Simulation summary

* amorphous InGaZnO4 of low density (5.53 g/cm³), Zn atom (bonded to 5 O; 3.92 Å from the defect) at an O vacancy (charge 0; the missing O was bonded to 1 In, 2 Ga and 1 Zn; nearest metals Zn at 1.5 Å, Ga at 1.7 Å, Ga at 2.3 Å, In at 2.4 Å and Ga at 3.7 Å): LAK on r2SCAN geometries (remark: such values missed their lab check; a learned potential made the glass) QCC C_Q for Zn-67 31.1 MHz